Simulation summary

| Crystal | Symmetry | Functional | Density [g/cm³] | Mean distance to the nearest neighbour [Å] | Lattice constant a [Å] | Lattice constant c [Å] | Mean distance from the W site to its 6 nearest neighbours [Å] |
|---|---|---|---|---|---|---|---|
| tungsten monosulfide | P-6m2 | r2SCAN | 12.43 | 2.477 | 3.142 | 3.374 | 2.477 |